1. MgRuNiAl (F-43m), neutral Mg-on-Ni antisite, 32-atom cell: optB86b-vdW density of states N(E) averaged over approximately EF ± 0.4 eV 0.390 states/eV per atom
2. Nb3WSeTe7 (Cm), neutral Te-site vacancy (site 3 of 7), periodic cell with 36 atoms: rVV10 density of states N(E) averaged over approximately EF ± 0.4 eV 0.799 states/eV per atom
3. Mg5Ta3N8 (R-3m), neutral N-site vacancy (next to 3 Mg and 3 Ta), periodic cell with 32 atoms: GGA-PBEsol density of states N(E) averaged over approximately EF ± 0.4 eV 0.187 states/eV per atom
4. Ti2WRu (P4/mmm), neutral Ru-on-W antisite, 32-atom cell: r²SCAN density of states N(E) averaged over approximately EF ± 0.4 eV 0.721 states/eV per atom
5. SrRh2Zn2 (Fmmm), Zn-site Cd (5-fold site), substitution level 1/12: HSE density of states N(E) averaged over approximately EF ± 0.4 eV 0.327 states/eV per atom
6. Mg5PdAl (P4/mmm), neutral Pd-on-Al antisite, 56-atom cell: r²SCAN density of states N(E) averaged over approximately EF ± 0.4 eV 0.344 states/eV per atom
7. Ti2Ag (I4/mmm): optPBE-vdW density of states N(E) averaged over approximately EF ± 0.4 eV 0.884 states/eV per atom
8. hexagonal Sb2Te, Te-site P (6-fold site), substitution level 1/12: rVV10 density of states N(E) averaged over approximately EF ± 0.4 eV 0.214 states/eV per atom